Simulation summary

| Formula | Symmetry | Case | Functional | Remark | Result |
|---|---|---|---|---|---|
| wurtzite indium arsenide | P6_3mc, hexagonal | +2% axial strain in the [0001] direction | PBE0 | doubtful: the result may have an error that comes from the set-up or the analysis | energy relative to the unstrained cell 2.409 meV/atom; uniaxial stress, positive in tension 2.119 GPa |
| barium platinum silicide BaPtSi3 | I4mm, tetragonal | -4.5% equibiaxial strain in (001), other strain components zero | PET-OMAD-S (machine-learned potential) | - | energy relative to the unstrained cell 58.60 meV/atom; mean in-plane stress, positive in tension -12.10 GPa |